HZO (space group Pc, monoclinic), vacancy on the hafnium sublattice paired with a hydrogen interstitial defect, polar orthorhombic phase, Hf and Zr in alternate (001) planes, charge -3, atom: O with 2 Zr at 2.04 to 2.16 Å and 1 Hf at 2.07 Å, 2.4 Å from the defect
functional: r2SCAN meta-GGA
QTAIM atomic charge of O in the ground state: -1.30 e
Bader charge difference Δq of O (defective minus pristine crystal): 0.04 e

amorphous InGaZnO4 (cooled at 270 K/ps), O atom (neighbours Ga at 1.91 Å (which has 4 O), Zn at 1.94 Å (3 O), Zn at 2.02 Å (3 O), Zn at 2.21 Å (6 O); 3.03 Å from the defect) at an O vacancy (charge 0; the missing O was bonded to 1 In, 1 Ga and 2 Zn; nearest metals Ga at 1.5 Å, In at 1.9 Å, Zn at 2.2 Å, Zn at 2.5 Å and In at 3.5 Å), 1 eV broadening, energy scale calibrated to ZnO's measured peak
functional: r²SCAN with a full core hole
remark: not checked against measurements; a learned potential made the glass
maximum cross-section σ_max of the 1st of 3 O K-edge absorption peaks: 0.90 Mb
oxygen K-edge photoabsorption cross section at peak 2 of 3: 0.92 Mb
maximum cross-section of the 3rd of 3 peaks in the O K-edge absorption spectrum: 1.26 Mb

silicon (space group Fd-3m, cubic), C dopant on the Si lattice site at the positive (interstitial) Frank partial, Burgers vector 1/3⟨111⟩, line along ⟨110⟩, fault plane (111), core structure: 5/7 ring, with every atom fourfold, one defect per 15.4 Å of line
functional: dielectric-dependent r²SCAN hybrid on r²SCAN geometries
remark: the same calculation in r2SCAN missed its lab check
dislocation binding energy of the defect with charge 0, positive if attractive: 1.69 eV

YAl3N4 (space group Cm), W on Al's site, an ordered alloy, on the 2a site with 4 N neighbours at a mean 1.96 Å
functional: HSE06 hybrid DFT
remark: not converged with the cell's size; spin-orbit coupling matters here, and is left out; less sure for a partly filled d or f shell; the host's gap may be too narrow
(-1/0) charge transition level above the VBM: 3.13 eV
(-1/0) charge transition level below the CBM: 0.61 eV

gas-phase dissociation BMe(AsH3) → B(AsH3) + CH3
functional: PBE0-D3(BJ)//ωB97X-D3(BJ)
remark: not checked against measurements; a ground state's spin is unsure
D_0: 3.62 eV

the reaction Ir(acac)3* → Ir(acac)2* + acac* on Ir(111) precovered with 5.0 O per nm², 1.61 nm² cell, acac: acetylacetonate
functional: optB88-vdW//rev-vdW-DF2
remark: the same calculation in rev-vdW-DF2 missed its lab check on clean surfaces' barriers; any barrier to entering the layer is left out; DFT didn't follow the whole path
TS energy vs. gas-phase reactant: -0.70 eV

the gas-phase reaction BiH2Me → BiH + CH4
functional: transition-state theory on ωB97M-V//PBE0-D3(BJ)
remark: not checked against measurements; the products need a change of spin
log10 of the high-pressure-limit rate constant in s⁻¹ at 200 °C: -3.5
log10 of the high-pressure-limit rate constant in s⁻¹ at 300 °C: -0.5
log10 of the high-pressure-limit rate constant in s⁻¹ at 400 °C: 1.6

gas-phase reaction GeMe3(NHMe) → GeMe3 + NHMe
functional: ωB97M-V//PBE0-D3(BJ)
remark: not checked against measurements
bond dissociation enthalpy at 298 K: 338.7 kJ mol⁻¹
Gibbs free energy of reaction at 298 K and 1 bar: 288 kJ mol⁻¹
Gibbs free energy of reaction at 500 K and 1 bar: 253 kJ mol⁻¹
Gibbs free energy of reaction at 700 K and 1 bar: 218 kJ mol⁻¹

wurtzite GaN (space group P63mc), Si on Ga's site next to interstitial H, charge 0, Cs symmetry, atom: the defect's H, with 1 Si and 2 Ga as neighbours
functional: r2SCAN meta-GGA
highest local vibrational mode (LVM) frequency with only this atom allowed to move: 1743 cm⁻¹
middle principal Einstein frequency of the atom with the rest of the lattice held fixed: 1439 cm⁻¹
Einstein wavenumber along the softest principal axis (all other atoms fixed): 1317 cm⁻¹

gaseous AsH(NH2), name: amidohydridoarsenic
functional: ωB97X-D3(BJ)
Hirshfeld atomic charge of As: 0.08 e
q_Hirshfeld(terminal H on central As): -0.03 e
net Hirshfeld charge on the amido (NH2) group: -0.05 e
Hirshfeld spin density on As: 0.79
Hirshfeld N_α − N_β for the terminal H on the central As: 0.03
amido ligand spin population (Hirshfeld): 0.18

Si-doped InP (F-43m, 3.1×10²⁰ cm⁻³, 1.56% of In sites substituted), neutral dopants in a periodic supercell, lattice constants fixed at the undoped r2SCAN+rVV10 values, without SOC
functional: TASK on r²SCAN geometries
remark: not checked against measurements; the band is ill-defined at some k-points
carrier group velocity at the Fermi surface divided by that of the pristine host band, corrected for the array's zone folding: 0.91
spectral weight retained by the unfolded band at E_F: 87 %
proportion of the band's wavefunction weight on Si sites at E = E_F: 3.0 %
replaced-atom character of the undoped band at the Fermi surface: 0.8 %

aluminum nitride (space group P6_3mc, hexagonal), B4 structure, fully relaxed (pure) shear in the (11-22)[11-2-3] system
functional: r2SCAN meta-GGA
remark: not checked against measurements
engineering shear strain at peak shear stress: 14 %

amorphous multicomponent oxide with In, Ga and Zn cations in a mole ratio of 2:3:1, In atom (with a share of the trapped electrons; neighbours O at 2.12, 2.17, 2.33, 2.38 and 2.53 Å; nearest metal Zn at 2.70 Å; 2.52 Å from the defect) at interstitial H (charge -1; as a hydroxyl; nearest metals Ga at 2.3 Å, Ga at 2.4 Å, Ga at 2.5 Å, In at 2.5 Å and In at 2.8 Å)
functional: HSE06 on r²SCAN geometries
remark: such values missed their lab check, which had only other elements; a learned potential made the glass; it may ionize in a larger cell; metals trap two of the electrons, and in HSE06 such forms are almost never as stable as charge +1; the sign means little, as η is near 1
¹¹⁵In quadrupole coupling C_Q (eQV_zz/h): -181 MHz
electric-field-gradient (EFG) asymmetry η: 0.84

interface model of orthorhombic HfO2(100) on a-Al2O3, Al atom (bonded to 5 O at 1.80 to 1.90 Å; 4.0 Å into the amorphous Al2O3 from the interface) in a stack
functional: HSE06 hybrid DFT
remark: one small model of the interface
IAO partial charge on Al in the ground state: 1.32 e

Ge dangling bond with two Ge and one O back bonds near the Ge(001)/GeO2 interface, 0.9 Å into the Ge from interface 1, total charge 0, reaction: Ge-H + HF → Ge-F + H2
functional: r²SCAN+rVV10
remark: one path at one site in one model; not checked against measurements
energy barrier from the initial state to the transition state: 1.55 eV
barrier height for the reverse reaction: 1.64 eV
energy difference between final and initial states, E_f − E_i: -0.09 eV

HF2⁻-mediated Si–O bond scission in the SiO2 model cluster Si(OH)F2-OSi(OH)3 in water, 1 M etchant, 3 more waters treated explicitly, associative channel
functional: PBE0-D3(BJ)/SMD//B3LYP-D4
remark: this method missed its lab check; the change with temperature is unreliable
log10(k_Eyring/s⁻¹) per bond at 80 °C with 1 mol/L etchant: 5.2

perovskite SrGeO3, stress-free, space group I4/mcm, pseudocubic axes a ≤ b ≤ c, single domain at 0 K and fixed strain
functional: DFT-LDA
remark: not checked against measurements; its symmetry isn't settled; the gap is narrow, which makes responses unsure
dielectric constant along c between fields of ±1 MV/cm: 20.4
electric-field-induced polarisation in the c direction at 1 MV/cm: 1.72 μC cm⁻²
stored energy density at 1 MV/cm along the c axis: 0.86 J/cm³

Ru(acac)2(CO) adsorbed on Ru(0001), acac: acetylacetonate
functional: rev-vdW-DF2
d_min(Ru_ads-Ru_surf): 2.41 Å
minimum adsorbate–surface C–Ru distance: 1.99 Å
minimum adsorbate–surface O–Ru distance: 2.08 Å
minimum adsorbate–surface H–Ru distance: 1.88 Å
d_max(C-C) within the adsorbate: 1.51 Å
longest intra-adsorbate Ru-O bond length: 2.14 Å

CsCl-type rhodium aluminide, (111) single crystal, transport along [10-1], fully diffuse surface scattering (p = 0)
functional: r²SCAN + a Boltzmann size-effect model
remark: not checked against measurements; its bulk resistivity comes from a calculation that missed its lab check
ρ(295 K) of a square wire, w = h = 5 nm: 42.0 μΩ·cm
ρ(295 K) of a square wire, w = h = 10 nm: 24.1 μΩ·cm
ρ(295 K) of a square wire, w = h = 20 nm: 14.6 μΩ·cm

amorphous In-Zn oxide (In:Zn = 1:2), Zn atom (bonded to 4 O at 1.98 to 2.06 Å), defect-free, quenched sample 1
functional: LAK on r²SCAN geometries
remark: such values missed their lab check; a learned potential made the glass
⁶⁷Zn quadrupolar coupling constant C_Q: 18.9 MHz

gas-phase ion-pair formation e⁻ + AlMeEt → AlEt⁺ + CH3⁻ + e⁻
functional: CCSD(T)//ωB97X-D3(BJ)
remark: not checked against measurements
E_th (thermochemical, 0 K): 9.38 eV

HF adsorbed on hydroxylated m-ZrO2(001), 7.5 bridging OH nm⁻², coverage 0.93 × 10¹⁴ cm⁻², molecular state
functional: HSE06-D3//r²SCAN+rVV10
remark: not checked against measurements; at best metastable, as a reacted form is lower in r2SCAN+rVV10
E_slab+ads − E_slab − E_ads,free: -0.47 eV

TaAs (space group I41md), free-standing 0.43 nm diameter [110] nanowire, 4 atoms per repeat, as Ta2As2
functional: PBEsol on rescaled r²SCAN geometries
maximum magnetic moment per atomic site: 0.63 Bohr magnetons
algebraically smallest magnetic moment on any atom (largest moment defined as positive): -0.63 Bohr magnetons
signed sum of atomic magnetic moments in the 4-atom cell: 0.00 Bohr magnetons

the gas-phase dissociative electron attachment e⁻ + CClBr → CBr + Cl⁻
functional: r²SCAN-D4//ωB97X-D3(BJ)
remark: not checked against measurements
E_th (thermochemical, 0 K): -0.15 eV